First-principles data

At the DD-r²SCAN level, W substituting for Hf (WHf) in ordered Hf₀.₅Zr₀.₅O₂ in Pc (total magnetic moment 3 μB for q = -1 and 2 μB for q = -2) (remark: one charge is never the lowest (negative U); such values missed their lab check) shows an E_abs for electron photoemission to the conduction band from q = -2 (vertical) of 2.07 eV.
At the transition-state theory on RPBE//r²SCAN+rVV10 level, the reaction H* + H* → H2(g) (recombinative desorption) at neighbouring atoms of two dimers in one row (Si-H and Ge-H) on Si(001)-(2×1), bare except at the reaction site (cell cross-section 2.36 nm² parallel to the surface) (remark: r2SCAN+rVV10 missed its lab check on barriers; the reference surface relaxed to a lower form) shows a lg(k/s⁻¹) at 400 °C of 1.1, a lg(k/s⁻¹) at 600 °C of 4.0, a lg(k/s⁻¹) at 800 °C of 5.7 and a lg(k/s⁻¹) at 1000 °C of 7.0.
At the CCSD(T)//ωB97X-D3(BJ) level, the gas-phase dissociation PMe2 → PMe + CH3 (remark: not checked against measurements) shows a bond cleavage energy at 0 K of 2.83 eV.
According to PBEsol on rescaled r²SCAN geometries, a free-standing 1.89 nm thick (111) film of Al3Sc in Pm-3m (8 atomic layers, with 3.5 N atoms/nm² adsorbed in an ordered layer on the top face, 300 K, current along [1-21]) (remark: not checked against measurements) has a ballistic conductance per unit width for a Fermi level shift of -0.2 eV of 9.72 G₀/nm, a ballistic conductance per unit width for a Fermi level shift of -0.1 eV of 8.65 G₀/nm, a ballistic conductance per unit width for a Fermi level shift of +0.1 eV of 7.49 G₀/nm and a ballistic conductance per unit width for a Fermi level shift of +0.2 eV of 7.93 G₀/nm.
At the r²SCAN+rVV10 level, a 6-layer stack of H-MoTe2 in AbA BcB CaC AbA BcB CaC stacking (site order: bottom to top, uppercase = anion) (remark: not checked against measurements) shows a VBM at Γ relative to the vacuum level above of -5.062 eV, a layer 1 character of the valence-band maximum (bottom layer = 1) of 0.00 %, a layer 2 character of the valence-band maximum (bottom layer = 1) of 0.00 %, a layer 3 character of the valence-band maximum (bottom layer = 1) of 3 %, a layer 4 character of the valence-band maximum (bottom layer = 1) of 22 % and a layer 5 character of the valence-band maximum (bottom layer = 1) of 52 %.
At the r²SCAN on r²SCAN+rVV10 geometries level, a surface O atom (bonded to 2 Zn, and to Si of the adsorbate; 0.1 Å above the adsorbate-free surface's top heavy atom) beside reacted SiH2I2 (split into H2ISi (on O) and I (on Zn)) on bare a-InGaZnO₄ surface (adsorbate coverage of 0.86 per nm²) (remark: one small patch, and a learned potential made the glass; other products may be lower) shows a net Bader charge of the oxygen atom in the ground state of -1.48 e and a final-state Bader charge of O, including the core-hole charge of -0.88 e.
According to HSE06-D3(BJ)//r²SCAN+rVV10, the etch reaction MgF2(s) + 2 Hacac(g) → Mg(acac)2(g) + 2 HF(g) of bulk MgF2 in P42/mnm (remark: only r2SCAN+rVV10 has a lab check's verdict) has an overall reaction energy per atom removed of 2.60 eV.
According to r²SCAN+rVV10//rev-vdW-DF2, cleavage of hydrogen from surface-bound SiH₃I, with SiH₂I and H both staying adsorbed, on tetragonal WSi₂(112) terminated by silicon (remark: the same calculation in rev-vdW-DF2 missed its lab check; DFT didn't follow the whole path) has a transition-state energy relative to the adsorbed reactant of 0.33 eV and an apparent activation energy relative to the gas-phase reactant of -0.19 eV.